| formula | space group | case | functional | remark | workfunction [eV] |
|---|---|---|---|---|---|
| LaAuZn2In | I-4m2 | (100) surface, 4.4 Å film | r2SCAN+D4+SOC | - | 3.9 |
| NiIn6Bi2 | No. 189 | (10-10) surface plane, slab thickness = 20.6 Å | HSE06 | - | 4.1 |
| NiBiTe | No. 31 | (110) surface plane, slab thickness = 12.7 Å | rVV10 | - | 4.6 |
| PaCl4 | No. 141 | (001) surface plane, slab thickness = 11.2 Å | r²SCAN | doubtful | 5.0 |
| Sc2Ru3Al | Cmmm | (100) surface, 6.5 Å film | PBEsol | - | 4.4 |
| BaZnAl2 | No. 166 | (11-20) surface plane, slab thickness = 6.5 Å | r2SCAN+D3(BJ)-ATM | - | 3.1 |
| Zr2CuZn6 | - | (0001) thin film, ~11 Å thick, indexed on the ordered crystal's axes, outermost Zn replaced by Mg | PBEsol | - | 4.0 |
| Sc2ZrNiAu2Al3 | No. 38 | (010) surface plane, slab thickness = 12.5 Å | r2SCAN+rVV10 | - | 3.9 |
| PdNi5 | No. 164 | (10-10) surface plane, slab thickness = 8.8 Å | PBEsol | - | 5.0 |
| Mg6RhBi2 | No. 189 | (10-10) surface plane, slab thickness = 7.0 Å | PBEsol | doubtful | 3.9 |
| MnFeHfSi2 | No. 119 | (100) surface plane, slab thickness = 3.7 Å | HSE06 | doubtful | 4.4 |
| IrPt3 | No. 129 | (100) surface plane, slab thickness = 6.9 Å | HSEsol | - | 5.1 |